At the hybrid DFT (HSE06) level, rhombohedral BiSbSeTe$_{2}$ (space group R3m, #160) (ε$_{biax}$ = +0.75% in the (0001) plane) (remark: doubtful: the step to a band edge, which was taken from another method's bands, may not hold here) shows a calculated lowest direct bandgap of 0.163 eV.